DFT results

Crystal	Space group	Case	Theory	Result
Ag2ClBr	I-42d	(110) surface, 6.4 Å film	TASK	ionization potential 6.58 eV
Nb3Ru3GeSi2	#189	-	DFT-PBEsol	elastic constant C33 330.1 GPa; elastic constant C44 110.3 GPa; highest zone-centre vibration of the computed cell 401.6 cm⁻¹; Poisson's ratio (Hill average) 0.314; longitudinal speed of sound in a polycrystal 6.546 km/s; transverse speed of sound in a polycrystal 3.411 km/s